Simulation summary

(100) orthorhombic perovskite lanthanum indium oxide surface | band alignment (HSE06, as a correction to r2SCAN+rVV10) (remark: about 0.4 eV less on a face of like energy) | limiting barrier from CdTe by HSE06 0.97 eV | barrier for holes from CdTe by HSE06 at the most stable face 0.97 eV
(010) sodium indium double tungstate surface (space group P2/c, monoclinic) | band alignment (HSE06, as a correction to r2SCAN+rVV10) | limiting barrier from CdTe by HSE06 0.84 eV | barrier for holes from CdTe by HSE06 at the most stable face 2.36 eV | barrier for electrons from CdTe by HSE06 at the most stable face 0.84 eV
(11-20) tricalcium tungstate surface (space group R-3, rhombohedral) | band alignment (HSE06, as a correction to r2SCAN+rVV10) (remark: from the mean of two faces 0.8 eV apart; about 0.6 eV less on a face of like energy) | limiting barrier from CdTe by HSE06 0.52 eV | barrier for holes from CdTe by HSE06 at the most stable face 0.52 eV
ZnGeAsP (space group I212121), (110) surface | band alignment (HSE06, as a correction to r2SCAN+rVV10) (remark: about 0.4 eV less on a face of like energy) | limiting barrier from CdTe by HSE06 -0.30 eV | barrier for holes from CdTe by HSE06 at the most stable face -0.30 eV
(100) pyrochlore gadolinium zirconate surface | band alignment (HSE06, as a correction to r2SCAN+rVV10) (remark: a learned potential puts a cut that couldn't be used 0.79 J/m² lower) | limiting barrier from CdTe by HSE06 -2.43 eV | barrier for holes from CdTe by HSE06 at the most stable face -2.43 eV | barrier for electrons from CdTe by HSE06 at the most stable face 5.42 eV
ZnSnAsP (space group I212121), (110) surface | band alignment (HSE06, as a correction to r2SCAN+rVV10) | limiting barrier from CdTe by HSE06 -0.39 eV | barrier for holes from CdTe by HSE06 at the most stable face -0.39 eV | barrier for electrons from CdTe by HSE06 at the most stable face 0.02 eV
(01-11) Ho2O2Se surface (space group P-3m1, trigonal) | band alignment (HSE06, as a correction to r2SCAN+rVV10) (remark: 4f levels left out) | limiting barrier from CdTe by HSE06 -0.33 eV | barrier for holes from CdTe by HSE06 at the most stable face -0.33 eV | barrier for electrons from CdTe by HSE06 at the most stable face 1.93 eV
(110) CdSiAsP surface (space group I2_12_12_1, orthorhombic) | band alignment (HSE06, as a correction to r2SCAN+rVV10) | limiting barrier from CdTe by HSE06 -0.18 eV | barrier for holes from CdTe by HSE06 at the most stable face -0.18 eV | barrier for electrons from CdTe by HSE06 at the most stable face 0.44 eV